Co5Cu2 (space group No. 71), (100) surface plane, d_slab = 6.2 Å / BEEF-vdW / calculated band-gap energy: 0.00 eV
MgBe2S3 (space group No. 9), (010) surface plane, d_slab = 5.5 Å / evGW0@PBEsol / calculated band-gap energy: 5.42 eV
Hf2Ta2C3 (space group No. 12), (001) surface plane, d_slab = 10.6 Å / SCAN+rVV10 / calculated band-gap energy: 0.00 eV
CrCo2Ge (space group No. 225), (110) surface plane, d_slab = 6.0 Å / HSE06 / calculated band-gap energy: 0.00 eV